DFT results

formula; symmetry; method; result
BaCuF5; C2/m; r2SCAN; "me* along b 1.0 m_0; electron effective mass me* at 23° from the (001) normal 14 m_0"
Sc2Zn3Al3; Amm2; r2SCAN; "colour parameter L* 81; a* (CIELAB colour) -1; CIELAB b* 6; CIELAB chroma C* 6"
Nb2GeB; P63/mmc; r2SCAN; "ε2^inter(3 eV) 16; ε2^inter(5 eV) 14"
PrNiGe; Pnma; r2SCAN; "ħω_p 2.79 eV; RMS Fermi velocity 2.48 ×10⁵ m/s; product of resistivity and mean free path 17.3 ×10⁻¹⁶ Ω m²; lowest free-carrier plasma energy 2.50 eV; maximum Drude plasma frequency 3.21 eV; ρλ along the most favorable axis 12.4 ×10⁻¹⁶ Ω m²"